compound & system & functional & remark & Bader charge of the reacting Ti atom at the transition state [e] & Bader charge of the reacting Ru atom at the transition state [e] & Bader charge of the reacting O atom at the transition state [e] \\
\hline
bare (100) face of TiN & reaction RuO4 → RuO3* + O* at a full inhibitor layer of octylphosphonic acid (bound by OctPO3H2 → PC8H18O3* + ½ H2; 5.0 per nm²), surface cell area 1.78 nm² & r²SCAN+rVV10 & its electronic state is in doubt; other bonds change too & 1.93 & 1.19 & -1.19 \\